DFT results

Q: What does HSE06 hybrid DFT give for trigonal Au4 Ba3 Sr1 in P3m1?
A: The K0 is 20 GPa.

Q: What does r2SCAN meta-GGA give for triclinic Ba1 P10 Si7 in P1 (+1.6% (001) biaxial strain) (remark: doubtful)?
A: The direction-averaged hole mass mh (harmonic mean) is 1.400 m_0.

Task: estimate the SevenNet-0 (machine-learned potential) result for Rb2MnFeC6N6 in Fm-3m (on the lattice of Cs2MnFeC6N6).
Answer: Hill shear modulus 1.74 GPa, polycrystalline Young's modulus (Hill) 5.18 GPa, c11 72.15 GPa, c12 71.72 GPa, c44 4.83 GPa and Hill-averaged Poisson ratio 0.488

Q: What does MS-B86bl give for monoclinic C1 Ge6 Pb5 in Pm (remark: doubtful: it includes the strain energy of another functional's geometry)?
A: The formation energy per atom is 0.35 eV/atom.

Task: estimate the r2SCAN+rVV10 result for rhombohedral Pt2 S1 Se1 Te2 in R3m.
Answer: DOS near EF (about ±0.2 eV) 0.423 states/eV per atom, c11 66.89 GPa, c12 54.69 GPa, c13 22.64 GPa, c33 57.47 GPa and c44 6.60 GPa

Task: estimate the r2SCAN meta-GGA result for trigonal Pb5 Se6 Sn1 in P3̄m1 (+1% (112̄0) biaxial strain).
Answer: E_strained − E_unstrained 1.719 meV/atom and mean biaxial stress (tension positive) 0.951 GPa

Q: What does HSE06 hybrid DFT give for tetragonal Ge1 Ta1 V1 in I4/mmm?
A: The calculated Eg is 0.00 eV.

Task: estimate the r2SCAN+rVV10 result for trigonal F2 O6 Pt1 S2 in P3̄.
Answer: a-axis lattice constant 4.974 Å, c lattice constant 6.893 Å, density ρ 4.421 g cm⁻³ and average nearest-neighbor distance 1.542 Å